Calculated properties

| compound | symmetry | system | theory | remark | result |
|---|---|---|---|---|---|
| tetragonal MoSi2 | I4/mmm | dissolved Re, rich limits set by the pure elements or spontaneous vacancies, ignoring other compounds | optB86b-vdW on r2SCAN geometries | not checked against measurements; may not be converged with the cell's size; this route is in doubt | Q_int (equilibrium, Mo-rich, from the most stable site) 8.11 eV; Q_int (equilibrium, Si-rich, from the most stable site) 9.49 eV |
| hexagonal MoP | P-6m2 | dissolved Fe, rich limits set by the pure elements or spontaneous vacancies, ignoring other compounds | optB86b-vdW on r2SCAN geometries | not checked against measurements | Q_int (equilibrium, Mo-rich, from the most stable site) 3.45 eV; Q_int (equilibrium, P-rich, from the most stable site) 4.82 eV |
| MoN | Pnma | dissolved Nb, rich limits set by the pure elements or spontaneous vacancies, ignoring other compounds | r2SCAN | not checked against measurements; the perfect host can distort, which makes this less sure; this route is in doubt | Q_int (equilibrium, Mo-rich, from the most stable site) 10.72 eV; Q_int (equilibrium, N-rich, from the most stable site) 11.75 eV |
| HfB2 | P6/mmm | dissolved Os, rich limits set by the pure elements or spontaneous vacancies, ignoring other compounds | RPBE on r2SCAN geometries | not checked against measurements; may not be converged with the cell's size; this route is in doubt | Q_int (equilibrium, Hf-rich, from the most stable site) 8.15 eV; Q_int (equilibrium, B-rich, from the most stable site) 11.08 eV |
| hexagonal TaN | P-6m2 | dissolved Fe, rich limits set by the pure elements or spontaneous vacancies, ignoring other compounds | r2SCAN | not checked against measurements; this route is in doubt | Q_int (equilibrium, Ta-rich, from the most stable site) 8.70 eV; Q_int (equilibrium, N-rich, from the most stable site) 11.35 eV |
| orthorhombic RhSi | Pnma | dissolved Cu, rich limits set by the pure elements or spontaneous vacancies, ignoring other compounds | RPBE on r2SCAN geometries | not checked against measurements | Q_int (equilibrium, Rh-rich, from the most stable site) 2.09 eV; Q_int (equilibrium, Si-rich, from the most stable site) 2.86 eV |
| hexagonal MoC | P-6m2 | dissolved Ta, rich limits set by the pure elements or spontaneous vacancies, ignoring other compounds | optB86b-vdW on r2SCAN geometries | not checked against measurements; this route is in doubt | Q_int (equilibrium, Mo-rich, from the most stable site) 12.50 eV; Q_int (equilibrium, C-rich, from the most stable site) 12.95 eV |
| cubic Mo3Si | Pm-3n | dissolved Fe, rich limits set by the pure elements or spontaneous vacancies, ignoring other compounds | RPBE on r2SCAN geometries | not checked against measurements | Q_int (equilibrium, Mo-rich, from the most stable site) 5.17 eV; Q_int (equilibrium, Si-rich, from the most stable site) 4.99 eV |
| cubic CoSi2 | Fm-3m | dissolved Nb, rich limits set by the pure elements or spontaneous vacancies, ignoring other compounds | RPBE on r2SCAN geometries | not checked against measurements | Q_int (equilibrium, Co-rich, from the most stable site) 2.83 eV; Q_int (equilibrium, Si-rich, from the most stable site) 2.52 eV |
| orthorhombic IrSi | Pnma | dissolved Pd, rich limits set by the pure elements or spontaneous vacancies, ignoring other compounds | r2SCAN | not checked against measurements | Q_int (equilibrium, Ir-rich, from the most stable site) 3.39 eV; Q_int (equilibrium, Si-rich, from the most stable site) 4.86 eV |
| trigonal W2C | P-31m | dissolved Zn, rich limits set by the pure elements or spontaneous vacancies, ignoring other compounds | r2SCAN | not checked against measurements | Q_int (equilibrium, W-rich, from the most stable site) 4.71 eV; Q_int (equilibrium, C-rich, from the most stable site) 4.75 eV |
| Nb4N3 | I4/mmm | dissolved Ir, rich limits set by the pure elements or spontaneous vacancies, ignoring other compounds | RPBE on r2SCAN geometries | not checked against measurements | Q_int (equilibrium, Nb-rich, from the most stable site) 4.49 eV; Q_int (equilibrium, N-rich, from the most stable site) 5.87 eV |
| hexagonal Hf | P63/mmc | dissolved Pd | optB86b-vdW on r2SCAN geometries | the same calculation in r2SCAN missed its lab check | Q_int (equilibrium, from the most stable site) 2.42 eV |
| ZrSi2 | Cmcm | dissolved Pt, rich limits set by the pure elements or spontaneous vacancies, ignoring other compounds | PBEsol on r2SCAN geometries | not checked against measurements | Q_int (equilibrium, Zr-rich, from the most stable site) 4.05 eV; Q_int (equilibrium, Si-rich, from the most stable site) 2.91 eV |
| Ti2N | P42/mnm | dissolved Pd, rich limits set by the pure elements or spontaneous vacancies, ignoring other compounds | r2SCAN | not checked against measurements | Q_int (equilibrium, Ti-rich, from the most stable site) 1.45 eV; Q_int (equilibrium, N-rich, from the most stable site) 3.65 eV |
| cubic Nb | Im-3m | dissolved Ir | RPBE on r2SCAN geometries | the same calculation in r2SCAN missed its lab check | Q_int (equilibrium, from the most stable site) 3.70 eV |